Computed values

We ran HSE06 on Sn substituting for Ca in titanite-type CaGe2O5 (C2/c) (1 in 4) and found that its lattice constant a is 6.628 Å, its lattice parameter b is 8.816 Å, its c-axis lattice parameter is 6.945 Å, its average distance from the impurity site to the 7 nearest atoms is 2.521 Å and its change in cell volume per atom is 1.445 %. We ran HISS on the (11-20) surface of Sc2InSe (R-3m) (3.6 Å film) (remark: doubtful: it includes the strain energy of another functional's geometry) and found that its surface energy is 1.07 J/m^2. We ran HISS on ordered Sn₀.₈Ge₀.₂Te (112̄0) (No. 166) (6.6 Å thick layer) (remark: doubtful: the cells may differ in a second way, such as a distortion that only some of them made, so their differences needn't come from the stated change) and found that its calculated lowest direct bandgap is 0.449 eV. When a Ni dopant on a Pd site (NiPd) (site 1 of 2) in CoPd (No. 187) (Ni doping level: 25%) is calculated with PBEsol+DMFT, the maximum dynamically screened moment of a d shell in the paramagnetic state is 1.495 μ_B and the largest instantaneous d-shell magnetic moment is 1.850 μ_B. When TlHF2 (I4/mcm) is calculated with PBEsol, the Debye temperature (elastic) is 149.8 K. When BaIr₈P₄ (No. 87) is calculated with PBEsol, the C33 is 294.6 GPa, the C44 is 113.0 GPa, the νH is 0.328, the aggregate compressional wave velocity VP is 4.935 km/s, the polycrystalline transverse sound velocity is 2.495 km/s and the Debye temperature (elastic) is 329.0 K. We ran r2SCAN on Gd₂Te₃ (1 0 0) (No. 62) (11.9 Å thick layer) and found that its surface energy is 0.31 J/m^2. We ran HSE06 on HfPd₈Al₂ (0 1 0) (No. 71) (10.3 Å thick layer) and found that its calculated band gap is 0.00 eV. We ran r2SCAN+rVV10 on Mn substituting for Cr (13-fold site) in Cr5Rh (P4/mmm) (1 in 20) (remark: doubtful) and found that its D(E) averaged from about 0.4 eV below to about 0.4 eV above EF is 0.596 states/eV per atom, its spin polarization near EF is 73.85 %, its total spin magnetic moment of the cell is 13.82 μ_B and its largest on-site spin moment is 3.765 μ_B. When the (010) surface of BaZn2Sb2 (Pnma) (4.5 Å film) is calculated with r2SCAN, the calculated lowest direct bandgap is 1.151 eV. We ran r2SCAN on Nb₄VC₅ (1 1 0) (No. 12) (5.9 Å thick layer) and found that its surface energy is 3.21 J/m^2. We ran HISS on BaCuSbSe₃ (0 1 0) (No. 11) (8.2 Å thick layer) and found that its calculated lowest direct bandgap is 2.063 eV. When Ba₂In₂Bi₂P (0 1 0) (No. 12) (8.6 Å thick layer) is calculated with HSE06, the D(E) averaged from about 0.2 eV below to about 0.2 eV above EF is 0.050 states/eV per atom. We ran PET-MAD-S 1.6 (machine-learned potential) on Ca3Zn3Cd (Imm2) and found that its formation energy per atom is -0.26 eV/atom. When ScRh₄ (1 1 0) (No. 87) (12.9 Å thick layer) is calculated with rev-vdW-DF2, the D(E) averaged from about 0.2 eV below to about 0.2 eV above EF is 1.330 states/eV per atom. We ran LDA on Mn₃Ga₂Al (0 1 0) (No. 65) (11.4 Å thick layer) and found that its WF is 4.43 eV.